First-principles data

According to PET-MAD-S 1.6 (machine-learned potential), an ultrathin sheet of B$_{2}$NSb (ε$_{biax}$ = +1.5% in plane) has a lowest optical phonon at the zone centre (negative if imaginary) of 139.1 cm⁻¹.
According to r2SCAN+D3(BJ), triclinic C$_{23}$H$_{25}$NO$_{4}$ in P-1 (pressure: 2 GPa) (remark: without LO-TO splitting) has a top optical phonon of 3257 cm-1.
At the LDA level, cubic RhKCs$_{2}$F$_{6}$ in Fm-3m shows a mean electron mass of 1.90 m_e.
According to PET-OMat-S (machine-learned potential), monoclinic Ni$_{2}$Ge$_{2}$TeSe in P2$_{1}$ has a shear modulus (Hill average) of 40.97 GPa, a Young's modulus (Hill average) of 107.3 GPa, a Poisson's ratio (Hill average) of 0.310, a longitudinal speed of sound in a polycrystal of 4.502 km/s, a transverse speed of sound in a polycrystal of 2.364 km/s and an elastic Debye temperature of 302.0 K.
At the r²SCAN level, Sc3Au2In in P4/mmm shows a bulk modulus of 96 GPa.
At the PBEsol level, trigonal V$_{2}$NiCoSb$_{4}$ in P-31m shows an energy of formation of -0.09 eV/atom.
According to PBEsol, orthorhombic Pd$_{3}$Ni$_{2}$Ir$_{4}$ in Immm has a density of states within about 0.2 eV of the Fermi level of 1.571 states/eV per atom.
According to PBEsol, tetragonal Sn$_{2}$InCo$_{4}$Sb in I4/mmm (same cell size and shape as Ag$_{4}$InSn$_{2}$Sb) has a density of states within about 0.2 eV of the Fermi level of 2.244 states/eV per atom, a spin polarisation near the Fermi level of -73.90 % and a largest spin moment on one atom of 1.395 μB.